Within SevenNet-l3i5 (machine-learned potential), K2CuAsCl6 (Fm-3m) (remark: without LO-TO splitting) is found to have a top zone-centre optical mode of 272 cm⁻¹.
B₂Ga₂Mo (Imm2, #44) was studied in PET-MAD-S 1.6 (machine-learned potential) (remark: without LO-TO splitting), where its top zone-centre optical mode equals 807 cm⁻¹.
Within SevenNet-l3i5 (machine-learned potential), CdGa2SnO6 (P-6m2) (remark: without LO-TO splitting) is found to have a top zone-centre optical mode of 634 cm⁻¹.
Within GGA-PBE, Pb₂SSe (R-3m, #166) (under biaxial strain of +1.5% in the (0001) plane, other dimensions fixed) (remark: without LO-TO splitting) is found to have a top zone-centre optical mode of 175 cm⁻¹.
Within GGA-PBE, L21 Cu₂InLu (external pressure of 15 GPa) (remark: without LO-TO splitting) is found to have a top zone-centre optical mode of 194 cm⁻¹.
Within CHGNet 0.3.0+D3(BJ) (machine-learned potential), HgI₄Mg (P-4m2, #115) (ε_biax = +1.5% in the (001) plane) (remark: without LO-TO splitting) is found to have a top zone-centre optical mode of 266 cm⁻¹.
Within EAM (force field), CuFeNiPd (Pmm2, #25) (remark: without LO-TO splitting) is found to have a top zone-centre optical mode of 267 cm⁻¹.
La2YAl3O9 (Cmmm) was studied in SevenNet-0 (machine-learned potential) (remark: without LO-TO splitting), where its top zone-centre optical mode equals 760 cm⁻¹.